Computed values

Crystal & Space group & System & Theory & Remark & Result \\
\hline
gaseous Al(CH3CH(CH2)CH3)3 & - & 10 Pa in 100 Pa of N2 & unimolecular rate theory on CCSD(T)//PBE0-D3(BJ) & the same calculation in ωB97M-V missed its lab check on main-group rates & log10 of the total unimolecular decomposition rate constant in s⁻¹ at 100 °C, one-step channels -2.3; log10 of the total unimolecular decomposition rate constant in s⁻¹ at 200 °C, one-step channels 1.1; log10 of the total unimolecular decomposition rate constant in s⁻¹ at 300 °C, one-step channels 3.3; log10 of the total unimolecular decomposition rate constant in s⁻¹ at 400 °C, one-step channels 4.9; onset temperature of one-step unimolecular decomposition, criterion k_tot = 0.01 s⁻¹ 110 °C \\
reaction RuO(Cp)* → Ru(Cp)* + O* on Ru(10-15) & - & - & harmonic transition-state theory on RPBE//rev-vdW-DF2 & - & log10(k_1/s⁻¹), forward step, T = 200 °C 10.8; log10(k_1/s⁻¹), forward step, T = 300 °C 11.1; log10(k_1/s⁻¹), forward step, T = 400 °C 11.4; 300 °C reverse rate constant per site at unit coverages, log10(k/s⁻¹) 4.1 \\
Σ17 (530)[001] symmetric tilt grain boundary in rock-salt TiN & - & - & r²SCAN + Landauer transport & this method missed its lab check on pure metals' clean boundaries; may not be converged & RA 0.881 fΩ m²; 1 − T̄ (T̄ = mean electron transmission probability) 52.1 %; area-normalized Landauer conductance 0.5920 ×10¹⁵ S/m² \\
a single Ag adatom on Si(100)-(2×1), with one H on each dimer atom & - & - & transition-state theory on r²SCAN+rVV10 & this method missed its lab check on barriers; it lies within the top layers, so is no ordinary adatom; only a scale, as the barrier is under 3 kT & single-path hopping rate in the most favorable direction at 100 °C 7.6e+10 s⁻¹; single-path hopping rate in the most favorable direction at 250 °C 1.6e+11 s⁻¹; single-path hopping rate in the most favorable direction at 400 °C 2.3e+11 s⁻¹ \\
bare W(110) & - & reaction MoO2Cl2 → MoOCl2* + O* at a full inhibitor layer of butanethiol (bound by BuSH → C4H9* + S* + ½ H2; 2.7 per nm²), 1.48 nm² cell & optB88-vdW//r²SCAN+rVV10 & not checked against measurements; the inhibitors move aside, over an unknown barrier & ΔE_rxn (separated reactants → adsorbed products) -2.96 eV \\
the reaction Al(acac)I2* → AlI2* + acac* on Al/Sc-terminated Al3Sc(111) & - & acac: acetylacetonate & optB88-vdW//rev-vdW-DF2 & the same calculation in rev-vdW-DF2 missed its lab check & forward barrier E_a,fwd, referenced to the adsorbed reactant 0.74 eV; TS energy vs. gas-phase reactant -1.70 eV \\
a-Ga-Zn-O (cation ratio Ga:Zn = 1:2) & - & O atom (bonded to 1 Ga and 2 Zn at 1.81 to 1.88 Å), defect-free, quenched sample 1 & HSE06 on r²SCAN geometries & such values missed their lab check; a learned potential made the glass & ¹⁷O QCC (C_Q) 4.59 MHz \\
isolated neutral Al–Mn diatomic system & - & lowest electronic state found, classical scattering by the repulsive part of the potential, by centre-of-mass energy & scalar-relativistic PBE0 & not checked against measurements & momentum-transport cross section for collisions at 100 eV 2.97 Å²; momentum-transport cross section for collisions at 300 eV 1.73 Å²; momentum-transport cross section for collisions at 1000 eV 0.789 Å²; momentum-transport cross section for collisions at 3000 eV 0.359 Å² \\
the reaction HF* → F* + H* on Si-terminated C49-TiSi2(021) (axes a < c < b) & - & - & optB88-vdW//rev-vdW-DF2 & the same calculation in rev-vdW-DF2 missed its lab check & forward barrier E_a,fwd, referenced to the adsorbed reactant 0.04 eV; TS energy vs. gas-phase reactant -0.22 eV \\
gaseous SnCl2I2⁻ & - & doublet, anion of: dichlorodiiodotin & ωB97X-D3(BJ) & - & Sn–Cl distance (center to ligand) 2.391 Å; Sn–I distance (center to ligand) 2.838 Å; angle Cl-Sn-Cl 99 °; Cl-Sn-I bond angle 102 °; angle I-Sn-I 143 ° \\
Σ41 (540)[001] symmetric tilt grain boundary in CsCl-type RhAl & - & - & DFT (r2SCAN) & a lower structure may exist & shortest aluminum-aluminum distance 2.52 Å; shortest Al–Rh interatomic distance 2.43 Å; shortest rhodium-rhodium distance 2.66 Å \\
the gas-phase reaction MoOCl4 + Si(OH)(CH3)(OSiH3)2 → MoO(OSi(CH3)(OSiH3)2)Cl3 + HCl & - & second reactant: a molecular model of a silanol beside a methyl; surface modeled: a low-k organosilicate & PBE0-D3(BJ)//ωB97X-D3(BJ) & not checked against measurements; the new group bends back onto the metal, which a surface may not allow & Δ_rH(298 K) -36.1 kJ mol⁻¹ \\
Al0.83Sc0.17N (wurtzite), Gd content 12.5% of cation sites & - & stress-free, one quasi-random Al34Sc8Gd6N48 cell & hybrid DFT (HSE06) & - & longitudinal bulk acoustic wave velocity along the c axis, open circuit 8.07 km/s \\
AlHI2 on Al-terminated γ-TiAl(110) & - & - & RPBE//rev-vdW-DF2 & the same calculation in rev-vdW-DF2 missed its lab check on binding energies & adsorption free energy in the harmonic approximation at 200 °C and 10 Pa -0.17 eV; adsorption free energy in the harmonic approximation at 300 °C and 10 Pa 0.11 eV; adsorption free energy in the harmonic approximation at 400 °C and 10 Pa 0.38 eV \\
gaseous Rh(CO)(PH3) & - & name: carbonyl(phosphine)rhodium & PBE0-D3(BJ)//ωB97X-D3(BJ) & not checked against measurements & ionization energy without geometry relaxation 7.21 eV; vertical electron affinity EA_v 0.92 eV; adiabatic electron affinity 1.34 eV; VDE of the anion 1.70 eV \\
bare cobalt(0001) & - & reaction Ru(tmm)(CO)3 → C7H5O3Ru* + H* (by C-H scission; Ru(tmm)(CO)3 = tricarbonyl(trimethylenemethane)ruthenium) at a full inhibitor layer of aniline (bound by aniline → C6H6N* + ½ H2; 2.0 per nm²), 1.47 nm² cell & optB88-vdW//r²SCAN+rVV10 & not checked against measurements; the inhibitors move aside, over an unknown barrier & ΔE_rxn (separated reactants → adsorbed products) -2.17 eV \\
intact H2 molecule in the interstitial space of amorphous In–Ga–Zn oxide (In/Ga/Zn = 1/3/6) & - & - & HISS & a learned potential made the glass; not checked against measurements & standard deviation across sites next to voids of the minimum single-hop activation energy for H2 → M–H + OH (q = 0) 0.34 eV; standard deviation of the lowest single-hop H2 migration barrier over void-adjacent sites in charge state 0 0.41 eV \\
MoSi2 & I4/mmm, No. 139 & Cu interstitial & optB86b-vdW on r²SCAN geometries & not checked against measurements; may not be converged with the cell's size & heat of solution of Cu from bulk copper 3.00 eV \\
amorphous In-Zn oxide (In:Zn = 1:5) & - & O atom (bonded to 1 In and 3 Zn; 3.15 Å from the defect) at an O vacancy holding one H (charge +1; as H on metal; the missing O was bonded to 4 Zn; nearest metals Zn at 1.8 Å, Zn at 1.8 Å, Zn at 2.4 Å, Zn at 2.9 Å and Zn at 3.1 Å) & HSE06 on r²SCAN geometries & such values missed their lab check; a learned potential made the glass & ¹⁷O QCC (C_Q) -2.27 MHz \\
α-Si3N4 & - & C-on-N substitution, on the 2a site with 3 Si neighbours at a mean 1.73 Å & DFT (r2SCAN) & - & number of unpaired electrons in the +1 charge state 0.0; number of unpaired electrons in the 0 charge state 1; number of unpaired electrons in the -1 charge state 0.0; μ_C in the PAW sphere at defect charge state q = 0 0.39 μB \\
gas-phase reaction AsH2(NH2) → AsH + NH3 & - & - & PBE0-D3(BJ) & - & transition-state imaginary wavenumber (magnitude) 1594 cm⁻¹; breaking As-H bond length in the transition state 1.646 Å; breaking As-N bond length in the transition state 2.056 Å; N-H distance of the forming bond at the TS 1.357 Å \\
gaseous NiCl2(AsH3) & - & name: (arsine)dichloronickel & ωB97M-V without VV10//ωB97X-D3(BJ) & - & electric dipole moment 4.60 D \\
N on Se's site beside N on Se's site across the layer in free-standing monolayer 2H-WSe2 & - & - & r²SCAN+rVV10 & not checked against measurements & E^f[D^0] with N2 gas and solid Se as reservoirs 2.49 eV \\
CHCC on Co/Si-terminated CoSi2(110) & - & - & RPBE//rev-vdW-DF2 & the same calculation in rev-vdW-DF2 missed its lab check & ΔE_form (ref. CH4(g) and H2(g)) 5.31 eV \\
amorphous InGaZnO4 (cooled at 3 K/ps) & - & In atom (neighbours O at 2.03, 2.19, 2.24, 2.26, 2.29 and 2.30 Å; nearest metal Zn at 3.21 Å; 2.68 Å from the defect) at interstitial H (charge +1; as a hydroxyl; nearest metals Ga at 2.5 Å, Ga at 2.6 Å, In at 2.6 Å, In at 2.7 Å and In at 2.7 Å) & DFT (r2SCAN) & such values missed their lab check, which had only other elements; a learned potential made the glass & ¹¹⁵In nuclear quadrupole coupling constant (C_Q) -214 MHz; EFG tensor asymmetry 0.79 \\
reaction CBr2I2(g) + e⁻ → CBrI2⁻(g) + Br(g) & - & - & B2GP-PLYP-D3(BJ)//ωB97X-D3(BJ) & not checked against measurements & thermodynamic threshold (T = 0 K) -0.12 eV \\
GaN & P63mc, No. 186 & wurtzite structure, in compression along [10-10], other stresses relaxed & DFT (r2SCAN) & - & lowest normal-mode frequency of a small supercell at 16% compression strain (center-of-mass translations omitted, negative for an unstable mode) 2.61 THz \\
freestanding monolayer 2H-WS2 with CH2 at the S site & - & - & hybrid DFT (HSE06) & such sites, shapes and spins missed their lab check & total spin magnetization for charge state 0 0.0 μB \\
cyclo-C(CH2CH3)(SiH)CHCHCHCH adsorbed on the Ni/Si-terminated NiSi(111) surface & - & - & r²SCAN+rVV10//rev-vdW-DF2 & the same calculation in rev-vdW-DF2 missed its lab check; the surface itself rearranges & formation energy relative to CH4(g), SiH4(g) and H2(g) 5.82 eV \\
dipolar dissociation (DD) channel e⁻ + AlH2(OH) → H⁻ + [AlH(OH)]⁺ + e⁻ (gas phase) & - & - & B2GP-PLYP-D3(BJ)//ωB97X-D3(BJ) & not checked against measurements & thermodynamic threshold (T = 0 K) 10.03 eV \\
dimerized Ge(100) slab (2×1 reconstruction, one terminal H per dimer atom) & - & band of the symmetric C-H stretch of CH3 bonded to N (mixed with the C-H stretch of CH2 bonded to C and N; the higher in wavenumber of 2 such; one mode per cell) at the reacting site after the step Ge-H* + Hf(NEtMe)4 → Ge-Hf(NEtMe)3* + HNEtMe, 1.3 nm² cell & r²SCAN+rVV10 & the product may have lower forms & harmonic frequency 2947 cm⁻¹; anharmonic frequency (Morse estimate) 2813 cm⁻¹; harmonic freq. (deuterated, H → D) 2112 cm⁻¹ \\
cleavage of the Si–H bond in the silicon cluster model Si(SiH3)2(OH)–H by HF in aqueous solution & - & 3 further explicit waters, etchant at 1 mol/L, associative path & ωB97M-V/SMD//B3LYP-D4 & this method missed its lab check & ΔG(separated reactants → reactant complex) at 25 °C 20.3 kJ mol⁻¹; Gibbs free energy of the intermediate (adduct) relative to the separated reactants at 25 °C 59.3 kJ mol⁻¹; Gibbs free energy of TS2 (Si–H bond cleavage with H transfer) relative to the separated reactants at 25 °C 65.5 kJ mol⁻¹; Gibbs free energy of the product complex relative to the separated reactants at 25 °C -68.9 kJ mol⁻¹ \\